First-principles data

At the DFT (r2SCAN) level, monoclinic AgIn(SeO4)2 in No. 12 (at 300 K) shows an a-axis phonon thermal conductivity κ_ph of 0.94 W/m-K, a lattice thermal conductivity along the b axis of 1.7 W/m-K and a lattice thermal conductivity along the c axis of 0.79 W/m-K.
At the DFT (r2SCAN) level, FeB-type zirconium monogermanide (at 600 K) (remark: metallic, and in good metals electrons carry most of the heat; by r2SCAN, their part is 27 W/(m K) at 300 K; the lattice part leaves out scattering by electrons, so may be too high) shows a lattice thermal conductivity of 8.9 W/m-K, a lattice thermal conductivity κ_l in the absence of isotopic disorder of 9.5 W/m-K, a phonon thermal conductivity κ_ph in grains of size 100 nm of 7.1 W/m-K, a phonon thermal diffusivity D_ph of 4.1 mm²/s, an isochoric heat capacity Cv of 2.17 MJ/(m³ K) and a heat-capacity-weighted anharmonic phonon linewidth as a percentage of frequency of 0.99.
According to DFT (r2SCAN), cubic LiSr2(CN2)I3 in No. 227 (at 300 K) has a lattice thermal conductivity of 0.71 W/m-K, a lattice thermal conductivity κ_l in the absence of isotopic disorder of 0.71 W/m-K, a phonon thermal conductivity κ_ph in grains of size 100 nm of 0.64 W/m-K, a phonon thermal diffusivity D_ph of 0.50 mm²/s, an isochoric heat capacity Cv of 1.41 MJ/(m³ K) and a heat-capacity-weighted anharmonic phonon linewidth as a percentage of frequency of 7.2.
At the r2SCAN+rVV10 level, Mg3ZnSe4 in P-43m (at 300 K) shows a lattice thermal conductivity of 16 W/m-K, a lattice thermal conductivity κ_l in the absence of isotopic disorder of 17 W/m-K, a phonon thermal conductivity κ_ph in grains of size 100 nm of 7.4 W/m-K, a phonon thermal diffusivity D_ph of 10 mm²/s, an isochoric heat capacity Cv of 1.52 MJ/(m³ K) and a heat-capacity-weighted anharmonic phonon linewidth as a percentage of frequency of 0.71.
According to DFT (r2SCAN), orthorhombic In2GeS4 in No. 62 (at 600 K) has a lattice thermal conductivity of 1.2 W/m-K, a lattice thermal conductivity κ_l in the absence of isotopic disorder of 1.2 W/m-K, a phonon thermal conductivity κ_ph in grains of size 100 nm of 0.98 W/m-K, a phonon thermal diffusivity D_ph of 0.66 mm²/s, an isochoric heat capacity Cv of 1.79 MJ/(m³ K) and a heat-capacity-weighted anharmonic phonon linewidth as a percentage of frequency of 5.3.
At the r2SCAN+U level, monoclinic MgNiFe4O8 in No. 12 (at 600 K) shows an a-axis phonon thermal conductivity κ_ph of 11 W/m-K, a lattice thermal conductivity along the b axis of 11 W/m-K and a lattice thermal conductivity along the c axis of 10 W/m-K.
According to r2SCAN+rVV10, orthorhombic ordered CdTe0.75S0.25 in No. 31 (at 300 K) has an a-axis phonon thermal conductivity κ_ph of 2.7 W/m-K, a lattice thermal conductivity along the b axis of 2.6 W/m-K and a lattice thermal conductivity along the c axis of 3.1 W/m-K.
According to DFT (r2SCAN), trigonal SrTaAsO6 in No. 149 (at 300 K) has a lattice thermal conductivity of 5.2 W/m-K, a lattice thermal conductivity κ_l in the absence of isotopic disorder of 5.2 W/m-K, a phonon thermal conductivity κ_ph in grains of size 100 nm of 3.7 W/m-K, a phonon thermal diffusivity D_ph of 2.3 mm²/s, an isochoric heat capacity Cv of 2.26 MJ/(m³ K) and a heat-capacity-weighted anharmonic phonon linewidth as a percentage of frequency of 1.9.
At the r2SCAN+U level, pyroxene-type iron metagermanate (at 300 K) shows a lattice thermal conductivity of 7.4 W/m-K, a lattice thermal conductivity κ_l in the absence of isotopic disorder of 7.5 W/m-K, a phonon thermal conductivity κ_ph in grains of size 100 nm of 4.8 W/m-K, a phonon thermal diffusivity D_ph of 2.7 mm²/s, an isochoric heat capacity Cv of 2.70 MJ/(m³ K) and a heat-capacity-weighted anharmonic phonon linewidth as a percentage of frequency of 1.7.
At the DFT (r2SCAN) level, cubic Mg4B6O12S in No. 217 (at 300 K) shows a lattice thermal conductivity of 18 W/m-K, a lattice thermal conductivity κ_l in the absence of isotopic disorder of 18 W/m-K, a phonon thermal conductivity κ_ph in grains of size 100 nm of 8.9 W/m-K, a phonon thermal diffusivity D_ph of 7.6 mm²/s, an isochoric heat capacity Cv of 2.33 MJ/(m³ K) and a heat-capacity-weighted anharmonic phonon linewidth as a percentage of frequency of 0.98.
According to r2SCAN+rVV10, monoclinic Ge2SiSe4 in No. 14 (at 300 K) has an a-axis phonon thermal conductivity κ_ph of 0.82 W/m-K, a lattice thermal conductivity along the b axis of 0.63 W/m-K and a lattice thermal conductivity along the c axis of 0.77 W/m-K.
At the DFT (r2SCAN) level, rhombohedral Ti2Ru3Sb2 in No. 160 (at 300 K) shows an a-axis phonon thermal conductivity κ_ph of 12 W/m-K, a lattice thermal conductivity along the b axis of 12 W/m-K and a lattice thermal conductivity along the c axis of 9.4 W/m-K.